crystal	symmetry	theory	result
triclinic C8H17N5O2	P-1	r2SCAN+rVV10	m* of holes at 2° from the a-axis 2.1 mₑ; effective hole mass at 3 degrees from the direction perpendicular to the a–c plane 24 mₑ; valence-band hole effective mass at an angle of 2° to the reciprocal axis c* 49 mₑ
cubic InAgFr2F6	Fm-3m	r²SCAN	Ag 4d electron count per atom (filled states) 10; centroid of the occupied Ag 4d PDOS (E_VBM = 0) -0.75 eV; In 5s electron count per atom (filled states) 0.5; centroid of the occupied In 5s PDOS (E_VBM = 0) -5.94 eV; In 5p electron count per atom (filled states) 0.6; centroid of the occupied In 5p PDOS (E_VBM = 0) -4.69 eV
monoclinic C14H10N4O6	P2_1/c	r2SCAN+SOC	valence-band spin-splitting energy 0.00 meV; valence-band spin-splitting coefficient α 0.00 eV Å; magnitude of the conduction-band spin splitting 0.00 meV; SOC-induced spin-splitting parameter α (conduction band) 0.00 eV Å
orthorhombic CuK2Br2Cl	Cmcm	r2SCAN+rVV10 shifted to the HSE06 gap	photon energy hν at the 1 per micron onset of direct absorption 3.94 eV; calculated absorption onset relative to the band gap 0.69 eV; photon energy hν at the 10 per micron onset of direct absorption 5.18 eV; direct optical absorption coefficient α at λ = 589 nm 0.00 per μm; η_max of an ideal 0.5 μm thick solar cell (direct transitions only) 0.6 %
La2Cu2Al	Immm	r²SCAN	C_abs/V of a small sphere in water (400–700 nm) 22 μm²/μm³; C_abs/V of a small sphere in water (700–1350 nm) 4.5 μm²/μm³
orthorhombic YLaC	Pmmn	r2SCAN+rVV10	C_abs/V of a small sphere in water (400–700 nm) 17 μm²/μm³; C_abs/V of a small sphere in water (700–1350 nm) 7.8 μm²/μm³
orthorhombic BiCdSr2Sb	Cmc2_1	r2SCAN+rVV10	electron mass parallel to the c-axis 0.096 mₑ; electron m* (∥ b) 0.097 mₑ; me* along a 0.13 mₑ
triclinic Pr7C3Br10	P-1	r2SCAN+rVV10	dNN(C–C) 1.39 Å; minimum Pr–C interatomic distance 2.30 Å; minimum Pr–Br interatomic distance 2.91 Å
tetragonal Al2Sc2Y	P4/mbm	r²SCAN	ρλ product along the least favorable axis 25.3 ×10⁻¹⁶ Ω m²
monoclinic Bi4PtPd2	C2/m	r2SCAN+rVV10	atomic volume 24.2 Å³/atom
Cs3TiBr6	C2/c	HSE	calculated E_gap 2.71 eV
monoclinic PtICl3	C2/m	r2SCAN+rVV10	E(VB) − E(VB−1) 0.11 eV